Calculated properties

SiBrI2* scission to SiI2* + Br* on Si-terminated ZrSi2 (021) (axis convention c < a < b)
functional: r²SCAN+rVV10//rev-vdW-DF2
remark: the same calculation in rev-vdW-DF2 missed its lab check
activation barrier relative to the adsorbed reactant: 0.65 eV